formula & space group & system & functional & result \\
\hline
Hf3TiTe8 & P2/m & +1.5% biaxial strain in the (001) plane & PBE+D3(BJ) & a-axis lattice constant 6.760 Å; unit-cell edge length b 3.893 Å; unit cell dimension c 12.87 Å; crystallographic density D$_x$ 7.867 g/cc; mean nearest-neighbor separation 2.838 Å; shortest Ti–X distance (X in the first shell) 2.793 Å \\
InOCl & - & two-dimensional crystal, biaxial strain ε$_∥$ = +2.4% & HSE06 hybrid DFT & valence band maximum below the vacuum level 8.84 eV \\